Calculated properties

lone Ir ad-atom on Zn(0001) by GGA-PBEsol (remark: the same calculation in r2SCAN+rVV10 missed its lab check on metal adatoms; the adatom is metastable, as it's lower once it enters or rearranges the surface; the adatom is partly embedded, or the surface buckles under it) -> adatom binding energy relative to the free atom (negative = bound) -5.976 eV
single S atom adsorbed on clean InAs(110) by GGA-PBEsol (remark: not checked against measurements) -> adatom binding energy relative to the free atom (negative = bound) -3.424 eV
single Rh adatom on TiN(111), with a full layer of O in the places of the next N, and H on one O in three by RPBE (remark: the same calculation in r2SCAN+rVV10 missed its lab check on metal adatoms; a lower site may have been missed; the adatom is metastable, as it's lower once it enters or rearranges the surface; it has partly or wholly broken a bond of the surface; an idealized termination) -> adatom binding energy relative to the free atom (negative = bound) -1.873 eV
a single Pt adatom on Cu(110) under 1.5% of biaxial compression by r2SCAN+rVV10 (remark: this method missed its lab check on metal adatoms) -> adatom binding energy relative to the free atom (negative = bound) -5.831 eV
lone Ni ad-atom on Rh(110) by r2SCAN+rVV10 (remark: this method missed its lab check on metal adatoms; the slab's magnetism may be an artefact) -> adatom binding energy relative to the free atom (negative = bound) -4.455 eV
a single Cl adatom on Ta(100) by r2SCAN+rVV10 (remark: not checked against measurements) -> adatom binding energy relative to the free atom (negative = bound) -4.864 eV
adsorbed W monomer on a pseudomorphic Pt double layer on Ir(111) by RPBE (remark: the same calculation in r2SCAN+rVV10 missed its lab check on metal adatoms; the added element's arrangement is assumed) -> adatom binding energy relative to the free atom (negative = bound) -4.893 eV
isolated Cu adatom on a 1T-HfSe$_2$ monolayer by r2SCAN+rVV10 (remark: this method missed its lab check on metal adatoms; may depend on the cell and k-mesh) -> adatom binding energy relative to the free atom (negative = bound) -2.899 eV
single Bi adatom on bare CoSi2(111), ending in a Si-Co-Si trilayer by r2SCAN+rVV10 (remark: this method missed its lab check on metal adatoms) -> adatom binding energy relative to the free atom (negative = bound) -3.801 eV
a single Ag adatom on Au(111) under 3% of biaxial compression by GGA-PBEsol (remark: the same calculation in r2SCAN+rVV10 missed its lab check on metal adatoms) -> adatom binding energy relative to the free atom (negative = bound) -2.362 eV
isolated Bi adatom on a 1T-SnS$_2$ monolayer by r2SCAN+rVV10 (remark: this method missed its lab check on metal adatoms; may depend on the cell and k-mesh) -> adatom binding energy relative to the free atom (negative = bound) -0.855 eV
one Mn adatom on monolayer WS$_2$ stretched biaxially by 3% by r2SCAN+rVV10 (remark: this method missed its lab check on metal adatoms; may depend on the cell and k-mesh; functionals disagree on its spin) -> adatom binding energy relative to the free atom (negative = bound) -0.940 eV
lone Cu ad-atom on Re(0001) by RPBE (remark: the same calculation in r2SCAN+rVV10 missed its lab check on metal adatoms) -> adatom binding energy relative to the free atom (negative = bound) -2.898 eV
single Cu adatom on one layer of pseudomorphic Ru on Pt(111) by r2SCAN+rVV10 (remark: this method missed its lab check on metal adatoms; the slab's magnetism may be an artefact; the added element's arrangement is assumed) -> adatom binding energy relative to the free atom (negative = bound) -3.956 eV
lone magnesium adatom on a hexagonal BN monolayer by HSE06+D3(BJ)//r2SCAN+rVV10 (remark: the same calculation in r2SCAN+rVV10 missed its lab check on metal adatoms) -> adatom binding energy relative to the free atom (negative = bound) -0.270 eV
isolated Pt atom on the clean (10$\bar{1}$0) surface of wurtzite-phase ZnO by GGA-PBEsol (remark: the same calculation in r2SCAN+rVV10 missed its lab check on metal adatoms; the adatom is metastable, as it's lower once it enters or rearranges the surface) -> adatom binding energy relative to the free atom (negative = bound) -3.159 eV
lone bismuth adatom on otherwise adsorbate-free β-Mo$_2$N(001) by rev-vdW-DF2 (remark: the same calculation in r2SCAN+rVV10 missed its lab check on metal adatoms) -> adatom binding energy relative to the free atom (negative = bound) -4.288 eV
Mo adatom on graphene, biaxial tensile strain ε = 1.5%, single-adatom limit by rev-vdW-DF2 (remark: the same calculation in r2SCAN+rVV10 missed its lab check on metal adatoms; functionals disagree on its spin) -> adatom binding energy relative to the free atom (negative = bound) -0.707 eV
lone Pd ad-atom on Mo(211) by RPBE (remark: the same calculation in r2SCAN+rVV10 missed its lab check on metal adatoms) -> adatom binding energy relative to the free atom (negative = bound) -3.996 eV
a single Ti adatom on bare TaC(100) by r2SCAN+rVV10 (remark: this method missed its lab check on metal adatoms; functionals disagree on its spin) -> adatom binding energy relative to the free atom (negative = bound) -3.515 eV
lone Zn ad-atom on Ni(100) by RPBE (remark: the same calculation in r2SCAN+rVV10 missed its lab check on metal adatoms) -> adatom binding energy relative to the free atom (negative = bound) -1.328 eV
a single Ta adatom on Al(111) under 3% of biaxial compression by r2SCAN+rVV10 (remark: this method missed its lab check on metal adatoms; the adatom is metastable, as it's lower once it enters or rearranges the surface) -> adatom binding energy relative to the free atom (negative = bound) -4.755 eV
a single Co adatom on monolayer 1T-ZrS2 by rev-vdW-DF2 (remark: the same calculation in r2SCAN+rVV10 missed its lab check on metal adatoms) -> adatom binding energy relative to the free atom (negative = bound) -4.305 eV
adsorbed Cu monomer on a pseudomorphic Ni double layer on Ru(0001) by r2SCAN+rVV10 (remark: this method missed its lab check on metal adatoms; a lower site may have been missed; the adatom is metastable, as it's lower once it enters or rearranges the surface; it's partly embedded in the top layer; the added element's arrangement is assumed) -> adatom binding energy relative to the free atom (negative = bound) -3.450 eV